Computed values

r²SCAN run on Ti8ScN11 (P-1, no. 2) finished: V/N = 10.5 A^3/atom
r2SCAN+U run on Li2FeAlO4 (Pc) finished: V/N = 10.6 A^3/atom